Computed values

Formula & Space group & System & Theory & Result \\
\hline
ZnSc2O & R3m, no. 160 & - & r2SCAN & resistivity–mean free path product in the basal plane 12.13 10⁻¹⁶ Ω m²; ρλ figure of merit for c-axis transport 24.28 10⁻¹⁶ Ω m² \\
MgPdInSn & P3m1 & - & r2SCAN & resistivity–mean free path product in the basal plane 13.40 10⁻¹⁶ Ω m²; ρλ figure of merit for c-axis transport 18.53 10⁻¹⁶ Ω m² \\
Zr2RuN3 & P-3m1, no. 164 & - & PBEsol & resistivity–mean free path product in the basal plane 14.14 10⁻¹⁶ Ω m²; ρλ figure of merit for c-axis transport 10.03 10⁻¹⁶ Ω m²; Poisson's ratio (Voigt–Reuss–Hill average) 0.259; longitudinal acoustic velocity (polycrystalline average) 7.925 km s⁻¹; polycrystalline transverse sound velocity 4.521 km s⁻¹; Debye characteristic temperature from elastic data 675.3 K \\
L11 AuCu & - & - & r2SCAN & resistivity–mean free path product in the basal plane 7.872 10⁻¹⁶ Ω m²; ρλ figure of merit for c-axis transport 8.422 10⁻¹⁶ Ω m² \\
TiGe & P6_3/mmc, no. 194 & - & PBEsol & resistivity–mean free path product in the basal plane 44.95 10⁻¹⁶ Ω m²; ρλ figure of merit for c-axis transport 30.13 10⁻¹⁶ Ω m² \\
YHfZr2N & P4/mmm, no. 123 & - & PBEsol & resistivity–mean free path product in the basal plane 9.754 10⁻¹⁶ Ω m²; ρλ figure of merit for c-axis transport 12.36 10⁻¹⁶ Ω m²; Poisson's ratio (Voigt–Reuss–Hill average) 0.287; longitudinal acoustic velocity (polycrystalline average) 5.047 km s⁻¹; polycrystalline transverse sound velocity 2.759 km s⁻¹; Debye characteristic temperature from elastic data 342.6 K \\
InBSb2 & P-4m2, no. 115 & ε_[001] = +1.6%, uniaxial & PBEsol & resistivity–mean free path product in the basal plane 77.14 10⁻¹⁶ Ω m²; ρλ figure of merit for c-axis transport 91.11 10⁻¹⁶ Ω m²; strain-induced change in total energy 1.563 meV per atom; uniaxial stress σ (positive in tension) 1.176 GPa \\
NbVMo & P3m1 & - & r2SCAN & resistivity–mean free path product in the basal plane 5.670 10⁻¹⁶ Ω m²; ρλ figure of merit for c-axis transport 6.314 10⁻¹⁶ Ω m² \\
Ba2CuZn & R3m, no. 160 & - & r2SCAN & resistivity–mean free path product in the basal plane 16.95 10⁻¹⁶ Ω m²; ρλ figure of merit for c-axis transport 24.93 10⁻¹⁶ Ω m² \\
LaPt4Pd & P-6m2 & - & PBEsol & resistivity–mean free path product in the basal plane 15.14 10⁻¹⁶ Ω m²; ρλ figure of merit for c-axis transport 8.207 10⁻¹⁶ Ω m²; Poisson's ratio (Voigt–Reuss–Hill average) 0.318; longitudinal acoustic velocity (polycrystalline average) 4.399 km s⁻¹; polycrystalline transverse sound velocity 2.272 km s⁻¹; Debye characteristic temperature from elastic data 288.0 K \\
Ti2W & P-3m1 & - & r2SCAN & resistivity–mean free path product in the basal plane 9.488 10⁻¹⁶ Ω m²; ρλ figure of merit for c-axis transport 4.709 10⁻¹⁶ Ω m² \\
Ni3In & I4/mmm, no. 139 & - & r²SCAN+rVV10 & resistivity–mean free path product in the basal plane 11.29 10⁻¹⁶ Ω m²; ρλ figure of merit for c-axis transport 6.917 10⁻¹⁶ Ω m² \\